First-principles data

crystal & space group & system & functional & a [Å] & unit-cell parameter b [Å] & unit cell dimension c [Å] & average distance from the dopant site to its 4 nearest neighbors [Å] & relative change in volume per atom [%] \\
\hline
Ga$_6$N$_3$P$_2$As & C222 & Si-on-P substitution (Si$_{P}$), 1 in 4 & r2SCAN & 5.082 & 14.76 & 5.031 & 2.350 & 0.886 \\